| formula | symmetry | case | theory | remark | substitution energy E_sub [eV] |
|---|---|---|---|---|---|
| ZrNbSe4 | - | Bi_Zr center in a sheet, sublattice concentration 1/6 | vdW-DF3-opt2 | doubtful: it includes the strain energy of another functional's geometry | 3.89 |
| wurtzite-stannite Cu2HgGeS4 | Pmn21, No. 31 | Ga_Ge center, sublattice concentration 1/4 | r2SCAN | - | -0.84 |
| CdS (cadmium(II) sulfide) | R3m, No. 160 | Bi_S center (site 3 of 3), sublattice concentration 1/12 | HSE06 | doubtful: it includes the strain energy of another functional's geometry | 3.17 |
| 2H-molybdenum(IV) sulfide | - | Na_Mo center, sublattice concentration 1/18 | rVV10 | - | 4.88 |
| rhombohedral β-CuCNS | - | Ru_Cu center, sublattice concentration 1/8 | HSE06 | doubtful: it includes the strain energy of another functional's geometry | 1.91 |
| Cd2HgSeTe2 | Cmc21 | Bi substituting for Se, 1 in 6 | rev-vdW-DF2 | doubtful: it includes the strain energy of another functional's geometry | 1.69 |
| LaY2Pd9 | P4/mmm, No. 123 | Sc_Y center, sublattice concentration 1/4 | r2SCAN+SOC | doubtful: it includes the strain energy of another functional's geometry | 0.16 |
| Cs2Li3GaO4 | Ibam, No. 72 | Ni_Li center (site 2 of 2), sublattice concentration 1/12 | HSE06 | doubtful: it includes the strain energy of another functional's geometry | 2.47 |